First-principles data

Calculations on the (Hᵢ + N_O) complex in monoclinic HfO₂ (charge +1, spin 1/2, on the O site with 3 Hf at a mean 2.08 Å, about C1 symmetry, nucleus: O with 4 Hf at 2.15 to 2.29 Å, 2.57 Å from the atom with the most spin) with DD-PBE0 on HSE06 geometries (remark: this charge is never the stable one) yield an isotropic ¹⁷O HFCC of -8.01 MHz, an anisotropic ¹⁷O hyperfine coupling constant b (A∥ = a + 2b) of -6.47 MHz, a ¹⁷O CQ of -0.46 MHz and a Voronoi atomic spin population ρ of 0.036 electrons. Calculations on Fe on Si's site in alpha-quartz SiO2 in P3221 (charge 0, spin 2, about C2 symmetry, nucleus: O with 2 Si at 1.61 Å, 3.97 Å from the atom with the most spin, mean of 2 alike) with DD-PBE0 on HSE06 geometries yield an isotropic ¹⁷O HFCC of -0.35 MHz, an anisotropic ¹⁷O hyperfine coupling constant b (A∥ = a + 2b) of -0.21 MHz, a ¹⁷O CQ of -5.44 MHz and a Voronoi atomic spin population ρ of 0.000 electrons. Calculations on C on O's site in α-Al2O3 in R-3c (charge 0, spin 1, about C2 symmetry, nucleus: O with 4 Al at 1.85 to 1.98 Å, 2.8 Å from the atom with the most spin, mean of 2 alike) with DD-PBE0 on HSE06 geometries yield an isotropic ¹⁷O HFCC of -7.35 MHz, an anisotropic ¹⁷O hyperfine coupling constant b (A∥ = a + 2b) of -2.85 MHz, a ¹⁷O CQ of 2.40 MHz and a Voronoi atomic spin population ρ of 0.032 electrons.